HSE06 + transition-state theory with a kT/h prefactor gives a Si dangling bond (backed by three O) near the interface of SiO2 on Si(001) (model 4) (3.3 Å into the amorphous SiO2 from interface 1, total charge 0, reaction: Si• + H2 → Si-H + H) (remark: one path at one site in one model; the products have a lower arrangement; this method missed its lab check) a base-10 logarithm of the reverse rate constant (s⁻¹) including zero-point energy at 125 °C of 10.4 and a base-10 logarithm of the reverse rate constant (s⁻¹) including zero-point energy at 400 °C of 11.7. RPBE + transition-state theory with a kT/h prefactor predicts that a V_O defect in the vicinity of the interface between HfO2/SiO2 and Si0.75Ge0.25(001) coherently strained to Si (2.6 Å into the amorphous SiO2 from interface 1, the upper (001) face of Si0.75Ge0.25 against SiO2, total charge 0, reaction: among the atoms of Si-Si + H2, a step that breaks H-H and forms Hf-O, Si-H and Si-H) (remark: one path at one site in one model; a more direct path may be much lower; not checked against measurements) has a base-10 logarithm of the reverse rate constant (s⁻¹) including zero-point energy at 125 °C of -31.4 and a base-10 logarithm of the reverse rate constant (s⁻¹) including zero-point energy at 400 °C of -13.1. r2SCAN + transition-state theory with a kT/h prefactor predicts that V_O defect in the interface region of a-SiO2 on a-InGaZnO4, interface model 2 (0.5 Å into the amorphous SiO2 from interface 2, total charge +2, reaction: H in the O vacancy + H on a nearby anion → the vacancy + H2) (remark: one path at one site in one model; not checked against measurements) has a base-10 logarithm of the reverse rate constant (s⁻¹) including zero-point energy at 125 °C of 4.0 and a base-10 logarithm of the reverse rate constant (s⁻¹) including zero-point energy at 400 °C of 7.9.